Calculated properties

Q: What does r2SCAN+rVV10 give for Be3N2 (#194)?
A: The shear modulus is 190 GPa and the Young modulus is 445 GPa.

Task: estimate the r²SCAN result for InK3Pt (#187).
Answer: shear modulus 3 GPa and Young modulus 8 GPa

Q: What does r²SCAN give for N13Si4Ti7 (#166)?
A: The shear modulus is 95 GPa and the Young modulus is 225 GPa.

Q: What does r²SCAN give for B4BaHf2O12Pb (#148)?
A: The shear modulus is 46 GPa and the Young modulus is 121 GPa.

Q: What does r2SCAN+U+rVV10 give for CuLuO3 (#57)?
A: The shear modulus is 70 GPa and the Young modulus is 183 GPa.

Task: estimate the r²SCAN result for FOY (#15).
Answer: shear modulus 63 GPa and Young modulus 161 GPa

Task: estimate the r2SCAN+rVV10 result for AlSeSi (#166).
Answer: shear modulus 24 GPa and Young modulus 60 GPa

Task: estimate the r²SCAN result for Sc3BiSb2 (Cmcm).
Answer: shear modulus 41 GPa and Young modulus 103 GPa